First-principles data

Compound & Case & Functional & B Hirshfeld charge [e] & Stockholder (Hirshfeld) charge on each methyl ligand [e] & Hirshfeld charge of the Ph ligand [e] & Hirshfeld spin population on the B atom & Hirshfeld spin density on each methyl ligand & Hirshfeld spin population of the Ph ligand \\
\hline
gaseous BMe2Ph⁺ & doublet, cation of: dimethyl(phenyl)borane & ωB97X-D3(BJ) & 0.22 & 0.04 & 0.70 & 0.03 & 0.04 & 0.90 \\